Computed values

compound & case & method & remark & log10(s$_r$) at 300 °C, with s$_r$ the reactive sticking coefficient without blocking by the layer \\
\hline
loss of one H atom from adsorbed HCOOH to the Mo(110) surface, leaving HCOO* and H*, at a bromine precoverage of 5.3 atoms per nm² & lateral cell area: 1.12 nm² & harmonic transition-state theory on optB88-vdW//rev-vdW-DF2 & the same calculation in rev-vdW-DF2 missed its lab check on clean surfaces' barriers; the layer rearranges into a higher form than its reference, and a lower one may exist; any barrier to entering the layer is left out & 0.0 \\